fcc Rh(100)/CsCl-type TmTl(100), fit 3 by r2SCAN+rVV10 -> interface separation energy 5.04 J/m², shortest distance across the interface 2.76 Å, contact potential 1.68 eV
Fm-3m LaS(100) on Im-3m Mo(100) by r2SCAN+rVV10 -> interface separation energy 2.17 J/m², shortest distance across the interface 2.53 Å, contact potential -2.06 eV
P63/mmc Sm(0001) on Pnma LaAsTe(101) by r2SCAN+rVV10 (remark: this method failed a lab check: work of separation) -> interface separation energy 1.70 J/m²
orthorhombic BaCl$_2$(001)/hexagonal CdS(10$\bar{1}$0) by r2SCAN+rVV10 -> interface separation energy 0.413 J/m², shortest distance across the interface 2.60 Å, interface dipole Δ -1.04 eV